Computed values

Formula	Space group	Theory	Remark	Alloy formation enthalpy from the I4/m parent compounds YSc4N5 and YAl4N5 [meV/atom]
yttrium scandium aluminum nitride (YSc2Al2N5)	C2/m, monoclinic	DFT-LDA	doubtful: it includes the strain energy of another functional's geometry	64.91